Calculated properties

rev-vdW-DF2 run on HCOOH adsorbed on the Rh(211) surface with 1.7 preadsorbed Cp ligands per nm², 1.78 nm² cell (remark: the search may have missed a lower arrangement of the layer) finished: shortest O–Rh bond length between adsorbate and surface = 2.17 Å, longest O-C bond length in the adsorbate = 1.31 Å, internal C-H bond length of the adsorbate = 1.10 Å, internal O-H bond length of the adsorbate = 1.03 Å